We ran MACE-MPA-0 (machine-learned potential) on PtPd₂W (I4/mmm) ((001) in-plane biaxial strain of +3%) and found that its energy relative to the unstrained cell is 25.32 meV/atom and its mean in-plane stress, positive in tension is 7.969 GPa. We ran DFT (r2SCAN) on CdAu₃ (I4/mmm) (ε_[110] = -2%, uniaxial) and found that its density of states within about 0.2 eV of the Fermi level is 0.278 states/eV per atom, its mean Fermi velocity is 13.67 10⁵ m/s, its energy relative to the unstrained cell is 2.193 meV/atom and its uniaxial stress, positive in tension is -1.822 GPa.